Computed values

## calcium-ferrite-type CaGa₂O₄
G0W0@r2SCAN results
minimum direct G0W0 band gap (r2SCAN starting point): 5.83 eV
lowest direct bandgap relative to the fundamental bandgap (one-shot GW from r2SCAN): 0.14 eV

## CsBaP (P4/nmm, tetragonal)
G0W0@r2SCAN results
minimum direct G0W0 band gap (r2SCAN starting point): 2.03 eV
lowest direct bandgap relative to the fundamental bandgap (one-shot GW from r2SCAN): 0.00 eV